First-principles data

Compound & Symmetry & Case & lab value & Functional & Remark & Result \\
\hline
fluorite cadmium difluoride(111) & Fm$\bar{3}$m & 12.7 Å slab & bulk CdF2 (Fm-3m): band gap 8.0 eV (approximate value) & HSE06@PBE & - & theoretical band gap 5.07 eV \\
Bi$_2$O$_2$Se (bismuth oxyselenide) & I4/mmm & phosphorus dopant on an oxygen site ($\mathrm{P_{O}}$), 1 of 10 replaced & - & DFT (LDA) & doubtful & net spin moment of the cell 0.001 μB; largest spin moment on one atom 0.000 μB \\
CdZn$_2$S$_3$ & P3m1 & - & - & DFT-PBE & - & lattice constant a 3.951 Å; lattice constant c 19.58 Å \\
Ni$_3$CuSn$_2$ & P$\bar{6}$m2 & - & - & DFT-r2SCAN & - & density of states within about 0.2 eV of the Fermi level 0.455 states/eV per atom \\
MgGaN(100) & P4/nmm & 7.9 Å slab & - & DFT-PBEsol & - & work function 3.72 eV \\
ZnHfO3 & R3c & - & - & DFT-PBE & - & theoretical band gap 3.81 eV \\
AgCl (silver monochloride) & - & film with its surfaces parallel to the (110) planes, roughly 10 Å in thickness, outermost Ag sites occupied by Cu & - & DFT-HSE06 & - & theoretical smallest direct gap 2.181 eV \\
Nb5SiC6 & P31m & - & - & MACE-MPA-0 (machine-learned potential) & - & formation energy -0.21 eV/atom \\